1. PbNb2C (P-3m1): r²SCAN magnetic moment 0.00 Bohr magnetons per atom